| crystal | symmetry | case | method | remark | result |
|---|---|---|---|---|---|
| pristine Rh(111) | - | surface Rh atom (bonded to 9 Rh, and to Mo of the adsorbate; 0.1 Å below the adsorbate-free surface's top heavy atom) beside intact adsorbed MoCl5, 1.01 nm⁻² coverage | r2SCAN ΔSCF on r2SCAN+rVV10 geometries | its lab check passed, but had no case like this; includes a rearrangement of the slab | Rh 3d5/2 BE (vs. E_F, one-point calibration to experiment) 307.08 eV; E_B(Rh 3d5/2) − E_B(substrate Rh 3d5/2) -0.14 eV; initial-state contribution to the substrate-referenced rhodium 3d5/2 binding-energy shift -0.32 eV; final-state (screening) contribution to the Rh 3d5/2 binding energy shift from the substrate line 0.18 eV |
| O-vacancy defect near the HfO2(100) (orthorhombic)/Al2O3 (amorphous) interface | - | 1.3 Å into the amorphous Al2O3 from interface 1, at a site bonded to 3 Al, Fermi level at the VBM of orthorhombic HfO2, against O2 molecules | HISS | one site in one model; not checked against measurements | defect formation energy E_f for q = +1 2.91 eV; defect formation energy E_f for q = 0 6.92 eV |
| gallium arsenide (GaAs) | F-43m | lithium interstitial at the Ga-core Lomer edge dislocation, Burgers vector 1/2⟨110⟩, line along ⟨110⟩, glide plane (001), core structure: 5/7 ring, one defect per 16.0 Å of line | dielectric-dependent r2SCAN hybrid on r2SCAN geometries | the same calculation in r2SCAN missed its lab check in Si; includes the potential of a charged line, which depends on the cell; the crystal between the cell's cores is strongly sheared | defect–dislocation binding energy for q = +1, positive for attraction 0.70 eV |
| amorphous phase of GeSe | - | reaction Ge-Se + CH3OH → Ge-OCH3 + H-Se of one molecule with one Ge-Se bond, at one 2.58 Å bond picked as typical, with the attacked Ge bonded to 2 Se and 1 Ge, and the leaving Se to 3 Ge at angles of 92° and 93° to the bond | r2SCAN+rVV10 | this method missed its lab check on reaction energies; a learned potential made the glass; other bonds change too; includes a lasting rearrangement of the glass | Δ_rE relative to the infinitely separated molecule and glass, negative if exoergic 1.86 eV |
| HfZrO4 | Pc | Fe on Hf's site, net spin 5 μB at charge +1 and 6 μB at charge 0 | DFT-r2SCAN | the same atoms are lower as another defect; the spin is unsure; a lower electronic state was found; such barriers missed their lab check, and real ones can be far lower | ΔE_b for electron capture, q = +1 (classical, from potential energy curves along the configuration coordinate) 1.56 eV |
| otherwise clean silicon (001)-(2×1) surface | - | reaction AsH* → As* + H* (decomposition of an adsorbed fragment; the group's H moves to a surface Si atom that is two bonds from its site) bridging the two atoms of one dimer (Si and Si), 2.36 nm² surface cell | transition-state theory on r2SCAN+rVV10 | this method missed its lab check on barriers; a spin crossing wasn't calculated; the path was followed in a higher electronic state | log10(k/s⁻¹) at 400 °C 8.3; log10(k/s⁻¹) at 600 °C 9.3; log10(k/s⁻¹) at 800 °C 10.0; log10(k/s⁻¹) at 1000 °C 10.4 |
| clean (010) surface of β-Ga2O3 | - | surface Ga atom (bonded to 3 O, and to C of the adsorbate; 0.1 Å above the adsorbate-free surface's top heavy atom) beside reacted GaMe3 (split into C2H6Ga (on O) and CH3 (on Ga)), 0.73 nm⁻² coverage | PBEsol ΔSCF on r2SCAN+rVV10 geometries | its lab check passed, but had no case like this; the surface is metastable, as it has a lower form; other products may be lower | E_B(Ga 2p3/2) − E_B(substrate Ga 2p3/2) -0.38 eV |
| oxygen-vacancy–nitrogen complex near the interface of amorphous-HfO2-capped monolayer MoS2 | - | depth in a-HfO2 = 1.1 Å, relative to interface 1 | r2SCAN+rVV10 | one site in one model; a metastable level in HSE06; the defect moves or rebonds away from this site; the same calculation in HSE06 missed its lab check | thermodynamic charge transition level ε(+3/+2) relative to the valence band maximum of monolayer MoS2 0.17 eV |
| orthorhombic Ta3N5 | - | gadolinium at the tantalum position, Wyckoff position 4c, coordinated by 6 N at an average distance of 2.08 Å | DFT-r2SCAN | a lower state may be missing | number of unpaired electrons outside 4f shells in charge state 0 0.0; number of unpaired electrons outside 4f shells in charge state -2 0.0 |
| the reaction Hf(MeCp)(NH2)* + H* → Hf(NH2)* + MeCpH* on Hf/N-terminated HfN(100) | - | MeCpH: 1-methylcyclopentadiene | harmonic transition-state theory on rev-vdW-DF2 | this method missed its lab check on barriers; only an estimate, as no saddle converged | lg(k_f/s⁻¹) at 200 °C, site-normalised, unit coverages -22.3; lg(k_f/s⁻¹) at 300 °C, site-normalised, unit coverages -16.0; lg(k_f/s⁻¹) at 400 °C, site-normalised, unit coverages -11.6; 300 °C reverse rate constant per site at unit coverages, log10(k/s⁻¹) 2.9 |
| a-In-Zn-O (cation ratio In:Zn = 1:2) | - | O atom (bonded to 2 In and 2 Zn; 2.78 Å from the defect) at an O vacancy (charge +2; the missing O was bonded to 2 In and 2 Zn; nearest metals In at 2.4 Å, Zn at 2.5 Å, Zn at 2.7 Å, In at 2.8 Å and Zn at 2.9 Å) | DFT-r2SCAN | such values missed their lab check; a learned potential made the glass; includes a lasting rearrangement of the glass | ¹⁷O quadrupole coupling C_Q (eQV_zz/h) 2.63 MHz; asymmetry parameter η of the electric field gradient tensor 0.64 |
| Sb diffusion in bulk hcp Ru | - | - | DFT-r2SCAN | this method missed its lab check | E_m of the substitutional Sb–Ru vacancy pair 2.58 eV |
| amorphous Al2O3 between Mo(110) electrodes with 6.2 more O per nm² | - | Al atom (bonded to 3 O at 1.72 to 1.77 Å and 1 C at 1.89 Å; bonded to the added C; 2.8 Å into the amorphous Al2O3 from the electrode's outer plane) at C on O's site (0.9 Å outside the electrode's outer plane) in a stack | PBEsol ΔSCF on r2SCAN geometries | atoms' shifts narrowly missed their lab check; one small model of the interface; the stack has a lower, rebuilt form; includes a wider rearrangement of the stack; atoms move off their sites; the shift's zero is unsure by a few tenths of an eV; the frozen core made Al's shifts 12% off in test molecules | Al 2p core-level shift relative to the mean binding energy 3 to 5.5 Å from the metal in defect-free amorphous Al2O3 -1.72 eV; initial-state contribution to the Al 2p core-level shift relative to the average line 3 to 5.5 Å from the metal in defect-free amorphous Al2O3 -1.16 eV; final-state binding-energy shift ΔE_final of Al 2p w.r.t. the site average in pristine a-Al2O3 at a distance of 3 to 5.5 Å from the metal -0.56 eV |
| bixbyite In2O3 | Ia-3 | zinc at the indium position next to titanium at the indium position, charge state 0, on the In site with 6 O neighbors at 2.18 Å and the In site with 6 O neighbors at 2.13–2.23 Å | DFT-r2SCAN | - | net atomic charge from Bader analysis for one O atom 3.0 Å from the center of the defect -1.28 e; q_Bader(O) averaged over 2 atoms 3.6 Å from the defect center -1.29 e; net atomic charge from Bader analysis for one O atom 3.7 Å from the center of the defect -1.29 e; net atomic charge from Bader analysis for one In atom 3.8 Å from the center of the defect 1.94 e; net atomic charge from Bader analysis for one O atom 4.3 Å from the center of the defect -1.28 e; net atomic charge from Bader analysis for one In atom 4.5 Å from the center of the defect 1.93 e |
| CHOH adsorbed on CH2CHCHCH2-precovered Mo(110) with 1.8 CH2CHCHCH2 per nm² | - | surface cell area 1.12 nm² | optB88-vdW//rev-vdW-DF2 | the same calculation in rev-vdW-DF2 missed its lab check on clean surfaces; an adsorbed state may be short-lived; the layer has a lower arrangement that the search missed | weakening of adsorption relative to the clean surface (positive if weaker) 0.10 eV |
| β-Si3N4(0001) with 6.0 NH2 and 6.0 NH per nm² | - | band of the antisymmetric Si-N stretch of NH bonded to two Si (the higher in wavenumber of 2 such; one mode per cell) at the reacting site after the step N-H* + Si(nPr)Cl3 → N-Si(nPr)Cl2* + HCl, 1.5 nm² cell | rev-vdW-DF2 | the product may have lower forms | ⟨d⟩ of the stretching bonds 1.711 Å |
| hydroxylated wurtzite ZnO(10-10), with 3.0 terminal OH, 3.0 bridging OH and 3.0 H2O per nm² | - | etch step *Zn + *OH + HF(g) → *Zn-F + H2O(g) (HF turning OH into H2O), 1.34 nm² surface cell | r2SCAN+rVV10 | not checked against measurements | activation barrier relative to the adsorbed reactants 0.12 eV; TS energy relative to isolated reactants -0.73 eV; ΔE‡_rev (adsorbed products → TS) 0.35 eV; max(E_later − E_earlier) over all pairs of states on the reaction pathway, desorption included 0.75 eV |
| second TS of Si-N bond breaking in the Si₃N₄ model cluster SiF3-NHSi(NH2)3 by F⁻ in aqueous solution | - | 3 further explicit waters, etchant at 1 mol/L, associative path; at this point: Si-O forms | B3LYP-D4/C-PCM | - | silicon–nitrogen separation along the bond to the leaving group 1.771 Å; magnitude of the imaginary wavenumber 98 cm-1; Si···O distance for the bond being formed 2.589 Å; angle between the forming bond and the leaving-group bond 82 ° |
| hydroxylated monoclinic HfO2(-111), with 2.3 terminal OH, 2.3 bridging OH and 2.3 H2O per nm² | - | surface O atom (bonded to Hf, and to Si of the adsorbate; accepting an H bond from O; 0.3 Å below the adsorbate-free surface's top heavy atom) beside the adsorbed product of the step O-H* + SiH2(NEt2)2 → O-SiH2(NEt2)* + HNEt2, coverage 0.76 per nm² | r2SCAN+rVV10 | the product may have lower forms | bonded O–Hf distance 2.10 Å; length of the O-Si bond to the adsorbed species 1.61 Å; d(H···A) of the H-bond accepted from O 1.61 Å |
| an O vacancy near the interface of amorphous SiO2 on β-Ga2O3(-201) | - | 2.9 Å into the β-Ga2O3 from interface 1, total charge 0, reaction: the O vacancy + H2 → 2 H on its cations | RPBE | one path at one site in one model; not checked against measurements | IS energy referenced to the separated reactants, neutral site and gas-phase H2 0.54 eV; relative energy of the transition state (zero: separated neutral site and H2 gas molecule) 1.00 eV; energy change from the isolated neutral site and gaseous H2 to the final state -0.05 eV |
| gaseous Mg(CF3)2 | - | name: bis(trifluoromethyl)magnesium | binary-encounter-Bethe (BEB) theory on G0W0 levels//ωB97X-D3(BJ) | not checked against measurements | 100 eV total electron ionisation (EI) cross-section 12.5 Å²; 200 eV total electron ionisation (EI) cross-section 11.4 Å²; 500 eV total electron ionisation (EI) cross-section 7.48 Å²; 1000 eV total electron ionisation (EI) cross-section 4.75 Å² |
| a-In-Ga-O (cation ratio In:Ga = 1:2) | - | O atom (neighbours Ga at 1.84 Å (which has 4 O), Ga at 1.87 Å (4 O), Ga at 1.88 Å (4 O)), defect-free quenched configuration #1, spectral broadening 1 eV, measured ZnO peak used as the energy calibration standard | r2SCAN with half a core hole | not checked against measurements; a learned potential made the glass | O K-edge σ_abs at peak 1 of 3 0.75 Mb; O K-edge XAS peak cross-section (peak 2 of 3) 1.36 Mb; σ_peak (O K-edge XAS, peak 3 of 3) 0.55 Mb |
| monoclinic ZrO2 | - | niobium at the zirconium position next to chlorine at the oxygen position, charge +1, spin 1/2, on the O site with 3 Zr at a mean 2.09 Å, about C1 symmetry, nucleus: Nb with 6 O at 2.03 to 2.20 Å and 1 Cl at 2.37 Å, part of the defect and with the most spin | DFT-HSE06 | transition-metal guests' couplings missed their lab check; the orbital term is left out, and may be large | anisotropic hyperfine constant b of ⁹³Nb (A∥ = a + 2b) -82.9 MHz |
| InP | F-43m | ordered alloy with Be on 1 of 8 In sites, neutral In7BeP8 cell of symmetry F-43m, in tension along [111], other stresses relaxed | RPBE | - | true stress at 1% tensile strain 0.86 GPa; true stress at 2.5% tensile strain 2.12 GPa; true stress at 5% tensile strain 4.13 GPa; true stress at 7.5% tensile strain 5.79 GPa; true stress at 8.1% tensile strain 5.95 GPa; true stress at 8.8% tensile strain 5.98 GPa |
| InP:Y (F-43m, [Y] = 1.2×10²¹ cm⁻³, 6.25% of the In sublattice) | - | neutral dopants in a periodic supercell, lattice constants fixed at the undoped r2SCAN+rVV10 values, without SOC | LAK on r2SCAN geometries | not checked against measurements | VBM shift upon doping, with host-core alignment -0.119 eV; remaining spectral weight at the top of the valence band 94 %; percentage contribution of yttrium to the valence band maximum (VBM) 3.8 %; E_C(doped) − E_C(undoped) with the host cores aligned 0.123 eV; unfolded weight at the conduction band edge E_c 92 %; Y-projected weight of the conduction-band edge 0.7 % |
| indium gallium zinc oxide (InGaZnO4) | P2/m | indium vacancy next to tin at the gallium position, cation-ordered structure, In site coordinated by 6 O, average distance 2.19 Å, total magnetic moment 1 μB for q = -1 and 0 μB for q = -2 | r2SCAN + one-dimensional multiphonon theory with HSE06 coupling | the same atoms are lower as another defect; such values missed their lab check badly, and real capture can be far faster | electron trapping cross-section at 300 K, direct multiphonon mechanism, trap charge -1 before capture 3.9e-21 cm² |
| α-cristobalite SiO2(101) with 4.9 single silanols per nm² | - | reaction O-SnCl3* + H2O → O-SnCl2(OH)* + HCl (co-reactant's ligand exchange; following O-H* + SnCl4 → O-SnCl3* + HCl; the grafted Sn is bonded to one O of the surface), 1.63 nm² cell | r2SCAN+rVV10 | so low a frequency is only rough | lower bound on the magnitude of the unstable-mode frequency at the transition state 46 cm-1 |
| Si-C cleavage by HF2⁻(aq) in Si(OH)3-CH2SiH3 (cluster model for SiC or SiCO) | - | 3 added explicit waters, c(etchant) = 1 mol/L, along the associative path | ωB97M-V/SMD//B3LYP-D4 | this method missed its lab check | Gibbs free energy of association of the separated reactants into the reactant complex at 25 °C 10.4 kJ mol⁻¹ |
| interstitial Ru in amorphous MgAl2O4 | - | defect charge +1, ensemble average over cells | DD-PBE0 on r2SCAN geometries | not checked against measurements; a learned potential made the glass; a lower path may be missing | barrier to diffuse 10 Å from its lowest-energy site 2.30 eV |
| aqueous oxidation of the Si-H bond of Si-H on the dimer of a nine-atom cage cut from Si(100) and capped with H (a cluster model of silicon) by ClO⁻ | - | 3 additional explicit water molecules, 1 M etchant, stepwise oxidation | ωB97M-V/SMD//B3LYP-D4 | this method missed its lab check; only the oxidant's O transfer was searched, and its Cl transfer may be much faster | gas-phase electronic energy term in the Gibbs free energy barrier ΔG‡ at 25 °C -52.2 kJ mol⁻¹; implicit-solvent correction to the activation free energy at 25 °C 80.2 kJ mol⁻¹; contribution of the zero-point energy change to the free energy of activation at 25 °C 3.3 kJ mol⁻¹; thermal enthalpy contribution to ΔG‡ at 25 °C 0.5 kJ mol⁻¹; entropy correction (-TΔS) to the Gibbs activation energy at 25 °C 57.7 kJ mol⁻¹ |
| α-Al2O3 | - | zirconium at the aluminum position next to fluorine at the oxygen position, charge -1, spin 1/2, about C1 symmetry, nucleus: O with 4 Al at 1.86 to 1.99 Å, 3.27 Å from the atom with the most spin | r2SCAN on HSE06 geometries | - | C_Q(¹⁷O) 2.29 MHz; atomic spin population (Voronoi partitioning) 0.026 electrons |
| a-Ga-Zn-O (cation ratio Ga:Zn = 1:5) | - | O atom (bonded to 4 Zn; 2.97 Å from the defect) at an O vacancy holding one H (charge -1; as H on metal; the missing O was bonded to 4 Zn; nearest metals Zn at 1.6 Å, Zn at 1.7 Å, Zn at 1.7 Å, Zn at 2.2 Å and Zn at 3.5 Å) | DFT-r2SCAN | such values missed their lab check; a learned potential made the glass; metals trap two of the electrons, and in HSE06 such forms are almost never as stable as charge +1 | ¹⁷O quadrupole coupling C_Q (eQV_zz/h) -1.89 MHz; asymmetry parameter η of the electric field gradient tensor 0.69 |